Computed values

| compound | space group | case | theory | result | experimental value |
|---|---|---|---|---|---|
| Zn2PN3 | Imm2 | - | DFT-r2SCAN | density 5.42 g/cm³; energy above competing phases 89 meV/atom; cohesive energy 3.91 eV/atom | - |
| ordered Ga0.75Al0.25N | #156 | - | DFT-HSE06 | calculated band gap 3.65 eV | Ga0.75Al0.25N (alloy, amorphous): optical gap 4.1 eV (film, from transmission cutoff near 300 nm, UV-visible transmission) |
| Si2O3F2 | #166 | (0001) surface plane | DFT-r2SCAN | surface energy 0.09 J/m2 | - |
| Pt4CuSb3 | P63/mmc | - | r²SCAN+rVV10 | density 13.38 g/cm³; energy above competing phases 47 meV/atom; cohesive energy 4.95 eV/atom; states at Fermi level 0.44 per eV per atom | - |
| CuNbO4 | P2/c | - | DFT-r2SCAN | density 5.62 g/cm³; energy above competing phases 109 meV/atom; cohesive energy 5.45 eV/atom | - |
| Al2N | #6 | - | DFT-r2SCAN | calculated band gap 0.00 eV | - |
| Sr2HfZn | P4/mmm | - | DFT-r2SCAN | energy of formation 0.12 eV/atom | - |
| AgBiS | #62 | (101) surface plane | r²SCAN+rVV10 | surface energy 0.43 J/m2 | - |
| Zn5N3 | #194 | - | DFT-r2SCAN | calculated band gap 0.00 eV | - |
| ScZrTa3C5 | #107 | - | DFT-r2SCAN | density 10.49 g/cm³; energy above competing phases 77 meV/atom; cohesive energy 7.95 eV/atom; states at Fermi level 0.19 per eV per atom | - |
| BaSc2ZrO6 | #12 | - | DFT-r2SCAN | calculated band gap 4.47 eV | - |
| Be4N2Se | Fd-3m | - | DFT-HSE06 | calculated least direct gap 3.91 eV | - |
| Be6SiP2S | P-4m2 | (101) surface | r²SCAN+rVV10 | surface energy 0.82 J/m2 | - |
| Zn2AlPN4 | #7 | - | r²SCAN+rVV10 | net moment 0.00 μB/atom | - |
| MgIrAs2Se6 | #29 | - | r²SCAN+rVV10 | net moment 0.00 μB/atom | - |
| RhIn3 | P42/mnm | - | DFT-r2SCAN | volume 22.2 Å³/atom | - |